Computed values

- trigonal titanium tungsten nitride (TiWN) [P3m1, trigonal], Ta on the W site, sublattice concentration 1/9: PBE DOS within ~0.4 eV of E<sub>F</sub> 0.433 states/eV per atom
- WRuN [P4/nmm], neutral W vacancy, 24-atom cell: LDA DOS within ~0.4 eV of E<sub>F</sub> 0.529 states/eV per atom
- trigonal intermetallic LaYPd<sub>5</sub>Zn<sub>5</sub> [P3m1, trigonal], In on the Zn site (site 3 of 3), sublattice concentration 1/15: PBEsol DOS within ~0.4 eV of E<sub>F</sub> 0.430 states/eV per atom
- cubic intermetallic ZrNi<sub>5</sub> [F-43m, cubic], Cu on the Ni site (16-fold site), sublattice concentration 1/20: LDA (remark: doubtful) DOS within ~0.4 eV of E<sub>F</sub> 0.952 states/eV per atom
- trigonal zirconium titanium nitride (ZrTi<sub>5</sub>N<sub>6</sub>) [P-3m1, trigonal]: r2SCAN DOS within ~0.4 eV of E<sub>F</sub> 0.377 states/eV per atom
- orthorhombic intermetallic MnFeCo<sub>6</sub> [Pmm2, orthorhombic], Ni on the Co site (site 5 of 6), sublattice concentration 1/24: PBE (remark: doubtful) DOS within ~0.4 eV of E<sub>F</sub> 1.278 states/eV per atom, DOS spin polarization near E<sub>F</sub> -25.61 %, net spin magnetization integrated over the cell 33.01 Bohr magnetons, largest on-site spin moment 2.447 Bohr magnetons
- orthorhombic titanium iridium oxide (TiIrO<sub>4</sub>) [Cmmm, orthorhombic], neutral H at an interstitial site, 24 atoms per supercell: r2SCAN DOS within ~0.4 eV of E<sub>F</sub> 0.301 states/eV per atom
- trigonal intermetallic Pt<sub>2</sub>Ga<sub>3</sub> [P-3m1, trigonal], Cd on the Ga site (6-fold site), 11.1% Cd doping: PBE+rVV10L DOS within ~0.4 eV of E<sub>F</sub> 0.260 states/eV per atom
- orthorhombic intermetallic TiTaAl<sub>4</sub> [Amm2, orthorhombic]: r2SCAN DOS within ~0.4 eV of E<sub>F</sub> 0.402 states/eV per atom
- tetragonal Cu<sub>4</sub>TiP<sub>2</sub>As<sub>2</sub> [P4/mmm, tetragonal]: LDA DOS within ~0.4 eV of E<sub>F</sub> 0.554 states/eV per atom
- tetragonal intermetallic Re<sub>2</sub>Al [I4/mmm, tetragonal], Ti on the Re site, sublattice concentration 1/18: PBEsol DOS within ~0.4 eV of E<sub>F</sub> 0.442 states/eV per atom
- 1T'-MoTe<sub>2</sub>, In on the Mo site (site 1 of 2), 12.5% In doping: rev-vdW-DF2 DOS within ~0.4 eV of E<sub>F</sub> 0.439 states/eV per atom
- monoclinic MoWP₃As [Cm], V_P⁰ defect (next to 1 P), 36 atoms per supercell: r2SCAN DOS within ~0.4 eV of E<sub>F</sub> 0.309 states/eV per atom
- orthorhombic platinum palladium silicide (PtPdSi<sub>2</sub>) [Pmc2<sub>1</sub>, orthorhombic]: rev-vdW-DF2 DOS within ~0.4 eV of E<sub>F</sub> 0.246 states/eV per atom
- Ti3WSi8 [Pm], Al substituting for Si (next to 4 Si and 4 Ti), 1 in 32: r2SCAN DOS within ~0.4 eV of E<sub>F</sub> 0.367 states/eV per atom
- hexagonal gallium arsenide (GaAs) [P6<sub>3</sub>/mmc, hexagonal], (11-20) surface plane, film thickness 5.6 Å: PBE DOS within ~0.4 eV of E<sub>F</sub> 0.508 states/eV per atom